Calculated properties

At the TASK level, an O vacancy with added NH near the interface of nitrided SiO2 on the polar faces of 4H-SiC (0.9 Å past interface 1 into nitrided amorphous SiO2 on the 4H-SiC(0001) Si face) (remark: one site in one model; shallow levels aren't counted; the passivant doesn't stay bonded at the defect; includes a wider rearrangement of the stack; its rebonding leaves an atom further out short of a bond) shows a favored charge state with the Fermi energy at the 4H-SiC VBM of 2 e and an equilibrium charge state at EF = EC in 4H-SiC of -2 e.